Ag4Mg8Ga3SbSe16 (space group No. 115)
functional: HSEsol
calculated energy gap including spin-orbit interaction: 1.17 eV
volumetric mass density: 4.48 g/cm3
energy relative to competing phases: 56 meV atom⁻¹

Lu16Ti15SbO56 (space group No. 166)
functional: hybrid DFT (HSE06)
calculated energy gap including spin-orbit interaction: 1.63 eV